{"formula": "wurtzite gallium mononitride", "sg": "P6_3mc", "case": "Li(Ga), total magnetic moment 1 μB for q = -1 and 0 μB for q = -2", "xc": "DD-r²SCAN", "remark": "such values missed their lab check", "reorganisation energy λ for q = -1, starting at the q = -2 equilibrium geometry [eV]": 0.66, "mean number of phonons emitted (Huang–Rhys factor) on relaxing in charge state -1 from the charge -2 geometry": 15, "energy of the effective phonon mode at charge -1, 1D configuration coordinate for the -1/-2 transition [meV]": 37, "reorganisation energy λ for q = -2, starting at the q = -1 equilibrium geometry [eV]": 0.83, "mean number of phonons emitted (Huang–Rhys factor) on relaxing in charge state -2 from the charge -1 geometry": 17, "energy of the effective phonon mode at charge -2, 1D configuration coordinate for the -1/-2 transition [meV]": 45}
{"formula": "beta-trisilicon tetranitride", "sg": "P6_3/m", "case": "Se(N), N site in a shell of 3 Si, mean radius 1.74 Å, charge states +1 and 0 with net moments of 0 μB and 1 μB respectively, the 0 state being metastable", "xc": "r2SCAN", "remark": "one charge is never the lowest (negative U); such values missed their lab check", "reorganisation energy λ for q = +1, starting at the q = 0 equilibrium geometry [eV]": 1.73, "mean number of phonons emitted (Huang–Rhys factor) on relaxing in charge state +1 from the charge 0 geometry": 30, "energy of the effective phonon mode at charge +1, 1D configuration coordinate for the +1/0 transition [meV]": 54, "energy of the effective phonon mode at charge 0, 1D configuration coordinate for the +1/0 transition [meV]": 53, "emission FWHM at 0 K for hole capture in charge state 0 [eV]": 0.79}